First-principles data

| Crystal | Symmetry | Method | Result |
|---|---|---|---|
| PbSe (lead selenide) | Cmcm, orthorhombic | DD-RSH-CAM with spin-orbit coupling | computed DD-RSH-CAM minimum direct gap minus fundamental gap 0.00 eV |
| Co1 O6 Sb1 Sr2 | C2/m, monoclinic | DFT (PBE) | volume per atom 12.8 A^3/atom |
| Co2 Sc1 Zn1 | Fm-3m, cubic | r2SCAN meta-GGA | ΔHf -0.08 eV/atom |
| Cr2 F12 Rb4 Sc1 | Cm, monoclinic | r²SCAN+U | transport spin polarization for the optimal current direction 0.0 %; maximum altermagnetic spin splitting 0.00 eV; average altermagnetic spin splitting 0.000 eV |